First-principles data

## CdHgMg<sub>2</sub>S<sub>4</sub> in I-42m
derived from AMSET without the carriers' screening of phonons (r²SCAN's bands fitted to HSE06's, with spin-orbit coupling), and from the phonons' Boltzmann equation (r²SCAN) results
dimensionless figure of merit at 600 K, optimized over hole concentration, with the phonon thermal conductivity scaled from 300 K: 0.243

## SnSr<sub>4</sub>N<sub>4</sub> in P-1
derived from AMSET without the carriers' screening of phonons (r²SCAN's bands fitted to HSE06's, with spin-orbit coupling), and from the phonons' Boltzmann equation (r²SCAN+U) results
dimensionless figure of merit at 600 K, optimized over hole concentration, with the phonon thermal conductivity scaled from 300 K: 0.1084

## TiKPSe<sub>5</sub> in C2/m
derived from AMSET without the carriers' screening of phonons (r²SCAN's bands fitted to HSE06's, with spin-orbit coupling), and from the phonons' Boltzmann equation (r²SCAN+rVV10) results
dimensionless figure of merit at 600 K, optimized over hole concentration, with the phonon thermal conductivity scaled from 300 K: 0.44

## ordered SrSe<sub>0.75</sub>S<sub>0.25</sub> in R-3m
derived from AMSET without the carriers' screening of phonons (r²SCAN's bands fitted to HSE06's, with spin-orbit coupling), and from the phonons' Boltzmann equation (r²SCAN+rVV10) results
dimensionless figure of merit at 600 K, optimized over hole concentration, with the phonon thermal conductivity scaled from 300 K: 0.034

## ZnLaPO in P4/nmm
derived from AMSET without the carriers' screening of phonons (r²SCAN's bands fitted to HSE06's, with spin-orbit coupling), and from the phonons' Boltzmann equation (r²SCAN+rVV10) results
dimensionless figure of merit at 600 K, optimized over hole concentration, with the phonon thermal conductivity scaled from 300 K: 0.145

## Al<sub>2</sub>Cu<sub>2</sub>Te<sub>3</sub>Se in C2
derived from AMSET without the carriers' screening of phonons (r²SCAN's bands fitted to HSE06's, with spin-orbit coupling), and from the phonons' Boltzmann equation (r²SCAN+rVV10) results
dimensionless figure of merit at 600 K, optimized over hole concentration, with the phonon thermal conductivity scaled from 300 K: 0.263

## skutterudite Rh<sub>2</sub>Ge<sub>3</sub>S<sub>3</sub>
derived from AMSET without the carriers' screening of phonons (r²SCAN's bands fitted to HSE06's, with spin-orbit coupling), and from the phonons' Boltzmann equation (r²SCAN) results
dimensionless figure of merit at 600 K, optimized over hole concentration, with the phonon thermal conductivity scaled from 300 K: 0.097

## InScS<sub>3</sub> in Fddd, temperature: 300
derived from AMSET without the carriers' screening of phonons (r²SCAN's bands fitted to HSE06's, with spin-orbit coupling), and from the phonons' Boltzmann equation (r²SCAN+rVV10) results
dimensionless figure of merit at 600 K, optimized over hole concentration, with the phonon thermal conductivity scaled from 300 K: 0.317

## AlGa<sub>2</sub>N<sub>3</sub> in Cmc2<sub>1</sub>, temperature: 600, bands: hse06, carriers: holes, doping: 19
derived from AMSET without the carriers' screening of phonons (r²SCAN's bands fitted to HSE06's, with spin-orbit coupling), and from the phonons' Boltzmann equation (r²SCAN) results
dimensionless figure of merit at 600 K, optimized over hole concentration, with the phonon thermal conductivity scaled from 300 K: 0.0116

## Y<sub>2</sub>TeS<sub>2</sub> in Immm
derived from AMSET without the carriers' screening of phonons (r²SCAN's bands fitted to HSE06's, with spin-orbit coupling), and from the phonons' Boltzmann equation (r²SCAN) results
dimensionless figure of merit at 600 K, optimized over hole concentration, with the phonon thermal conductivity scaled from 300 K: 0.122

## CdCu<sub>2</sub>SiSe<sub>4</sub> in Pmn2<sub>1</sub>
derived from AMSET without the carriers' screening of phonons (r²SCAN's bands fitted to HSE06's, with spin-orbit coupling), and from the phonons' Boltzmann equation (r²SCAN) results
dimensionless figure of merit at 600 K, optimized over hole concentration, with the phonon thermal conductivity scaled from 300 K: 0.339

## BeMgSi<sub>2</sub>P<sub>4</sub> in I-4
derived from AMSET without the carriers' screening of phonons (r²SCAN's bands fitted to HSE06's, with spin-orbit coupling), and from the phonons' Boltzmann equation (r²SCAN+rVV10) results
dimensionless figure of merit at 600 K, optimized over hole concentration, with the phonon thermal conductivity scaled from 300 K: 0.127